r2SCAN meta-GGA predicts that HfWC2 (R-3m) has a D(E) averaged from about 0.2 eV below to about 0.2 eV above EF of 0.262 states/eV per atom and an average Fermi velocity of 6.418 10⁵ m/s.

DFT (PBEsol) gives TiHfSr2O6 (Amm2) (-2% biaxial strain in the (001) plane) (remark: doubtful) a hole eff. mass (directional harmonic avg.) of 1.408 m_e.

DFT-LDA gives Al2B3As5 (R3m) a calculated minimum direct energy gap of 0.588 eV.

SCAN predicts that W2NbGeSi5 (Cm) has a calculated electronic band gap of 0.00 eV.